At the PBEsol on HSE06 geometries level, a F atom occupying an O lattice site neighboring a N atom occupying an O lattice site in θ-Al2O3 (defect charge +1, S = 1/2, O positions (3 × Al, d_avg = 1.83 Å) and (3 × Al, d_avg = 1.79 Å), ~C1 point symmetry) shows a total spin-up minus spin-down population of the Al atoms of 0.01 electrons, a total spin-up minus spin-down population of the F atoms of 0.00 electrons, a total spin-up minus spin-down population of the N atoms of 0.78 electrons and a total spin-up minus spin-down population of the O atoms of 0.21 electrons.
According to HSE06, a C atom occupying a N lattice site neighboring a Mg atom occupying an Al lattice site in AlN (charge state 0, S = 1, approximately Cs symmetry) (remark: the ground state is unsure) has a total spin-up minus spin-down population of the Al atoms of 0.15 electrons, a total spin-up minus spin-down population of the C atoms of 1.31 electrons, a total spin-up minus spin-down population of the Mg atoms of 0.06 electrons and a total spin-up minus spin-down population of the N atoms of 0.48 electrons.
According to r2SCAN on HSE06 geometries, an Al atom occupying an Y lattice site neighboring a N atom occupying an O lattice site in cubic Y2O3 (space group No. 206) (net charge 0, electron spin 1/2, host Y site with 6 bonds to O averaging 2.28 Å, symmetry close to C1) has a total spin-up minus spin-down population of the Al atoms of -0.01 electrons, a total spin-up minus spin-down population of the N atoms of 0.86 electrons, a total spin-up minus spin-down population of the O atoms of 0.13 electrons and a total spin-up minus spin-down population of the Y atoms of 0.02 electrons.
At the HSE06 level, an Al atom occupying a Hf lattice site neighboring a W atom occupying a Hf lattice site in monoclinic HfO2 (-2 charge state, S = 3/2, symmetry close to C1) shows a total spin-up minus spin-down population of the Al atoms of 0.00 electrons, a total spin-up minus spin-down population of the Hf atoms of 0.10 electrons, a total spin-up minus spin-down population of the O atoms of 0.62 electrons and a total spin-up minus spin-down population of the W atoms of 2.27 electrons.